Computed values

Crystal & Symmetry & Theory & ρ$_{ph}$(300 K) along the best-conducting direction (r2SCAN) [μΩ-cm] & r2SCAN electrical resistivity anisotropy ratio (max/min) & ρ$_{ph}$(77 K) from Ziman's formula with r2SCAN [μΩ-cm] & Temperature coefficient of the phonon-limited resistivity at 300 K in r2SCAN [% per K] & τ$_{Drude}$ (300 K, r2SCAN) [fs] & ħω_p (r²SCAN) [eV] \\
\hline
Be$_4$Hf$_3$LuGe$_4$ & P-6m2, hexagonal & r²SCAN & 14.91 & 1.23 & 2.15 & 0.390 & 19.7 & 3.95 \\